At the SevenNet-l3i5 (machine-learned potential) level, the (11-20) surface plane of AlCuMo2Ru4 [R-3m] (10.6 Å film) shows a surface energy of 2.10 J/m².
According to PBEsol, the (010) surface plane of B4Ti3 [Immm] (6.5 Å film) has a surface energy of 3.91 J/m².
At the r²SCAN level, the (11-20) surface of CsO3Br [R3m] (12.9 Å film) shows a surface energy of 0.21 J/m².
According to r2SCAN+rVV10, the (10-11) surface plane of BaBiBrCa [R-3m] (13.5 Å film) has a surface energy of 0.57 J/m².
At the PBEsol level, the (110) surface plane of Fe4MnNi5 [P4/m] (11.7 Å film) shows a surface energy of 2.92 J/m².
At the HSE12s level, the (001) surface plane of BiIn4 [C2/m] (11.0 Å film) (remark: doubtful: it includes the strain energy of another functional's geometry) shows a surface energy of 0.39 J/m².
According to r²SCAN, the (100) surface plane of AgAuIn [P4/nmm] (8.9 Å film) has a surface energy of 0.77 J/m².
At the PBEsol level, the (11-20) surface plane of BiC2GaSc4 [P-6m2] (6.7 Å film) shows a surface energy of 1.39 J/m².
According to r2SCAN+D3(BJ)-ATM, the (010) surface of InAl3P3As [Cm] (4.0 Å film) has a surface energy of 0.83 J/m².
According to r2SCAN+rVV10, the (010) surface plane of Al2Ga3P4Sb [Imm2] (4.0 Å film) has a surface energy of 0.78 J/m².
According to LDA, the (11-20) surface plane of Cu2GeSnY2 [P3m1] (4.4 Å film) (remark: doubtful: it includes the strain energy of another functional's geometry) has a surface energy of 1.60 J/m².
According to HSE06, the (10-11) surface plane of hexagonal Gd2O2S [P-3m1] (8.9 Å film) (remark: doubtful: it includes the strain energy of another functional's geometry) has a surface energy of 1.69 J/m².
According to r2SCAN+SOC, the (0001) surface plane of Mg3Zr2 [R-3m] (12.9 Å film) (remark: doubtful: it includes the strain energy of another functional's geometry) has a surface energy of 2.10 J/m².
At the r²SCAN level, the (10-10) surface plane of Ge2Ni3SiTi3 [P-62m] (16.0 Å film) shows a surface energy of 2.37 J/m².
According to HSE06, the (100) surface plane of Cu3HfTi [P4/nmm] (4.8 Å film) (remark: doubtful: it includes the strain energy of another functional's geometry) has a surface energy of 2.12 J/m².
At the HSE06 level, the (110) surface plane of AgCl6Cs2Ga [Fm-3m] (14.3 Å film) shows a surface energy of 0.15 J/m².